| Formula | Case | Method | Pairing energy ((C_Si–Ti_Si)^{0} formed from C_Si^{0} + Ti_Si^{0}, positive if bound) [eV] | Pairing energy ((C_Si–Ti_Si)^{-} formed from C_Si^{0} + Ti_Si^{-}, positive if bound) [eV] |
|---|---|---|---|---|
| 4H-SiC | carbon–titanium defect pair (CSi–TiSi) | HSE06 | 0.08 | 0.26 |